Calculated properties

crystal & space group & system & theory & remark & ω_max(Γ) [cm^-1] \\
\hline
Ni3Ge & P6_3/mmc & uniaxial [1-100] strain of -1.2% & DFT-PBEsol & without LO-TO splitting & 305 \\
ordered Ga0.5Al0.5P0.5As0.5 & R3m & - & DFT-PBEsol & without LO-TO splitting & 423 \\
ScSnTe & P4/nmm & at 4 GPa & DFT-PBEsol & without LO-TO splitting & 221 \\
ScNbAs & P4/nmm & - & PET-OMAD-S (machine-learned potential) & without LO-TO splitting & 264 \\
Mg3SSe2 & Immm & under biaxial strain of +1% in the (001) plane & DFT-PBEsol & without LO-TO splitting & 258 \\
Nb4Co & I4/m & - & PET-OMat-S (machine-learned potential) & without LO-TO splitting & 250 \\
NaLaTe2 & R-3m & - & r2SCAN+D4 & without LO-TO splitting & 158 \\
Pt2AgCu & P4mm & - & EAM (force field) & without LO-TO splitting & 208 \\
In3BN2P2 & P-4m2 & - & hybrid DFT (HSE06) & without LO-TO splitting & 665 \\
YAg2Zn2 & I4/mmm & +2.4% biaxial strain in the (110) plane & DFT (r2SCAN) & without LO-TO splitting & 211 \\
PdO2F & C222_1 & - & SevenNet-0 (machine-learned potential) & without LO-TO splitting & 926 \\
ordered In0.2Ga0.6Al0.2Sb & R3m & under biaxial strain of +1% in the (0001) plane & DFT (r2SCAN) & without LO-TO splitting & 318 \\
Hf2NbRu2Cu & P4mm & - & PET-OMat-S (machine-learned potential) & without LO-TO splitting & 225 \\
Sc6InN7 & Immm & - & MACE-MPA-0 (machine-learned potential) & without LO-TO splitting & 617 \\
Ti2CrMn2Fe & C2/m & on the lattice of Zr2CrMn2Fe & DFT-PBEsol & doubtful; without LO-TO splitting & 324 \\
Y2C3N6 & C2/m & under biaxial strain of -4.5% in the (001) plane & DFT-PBEsol & without LO-TO splitting & 2112 \\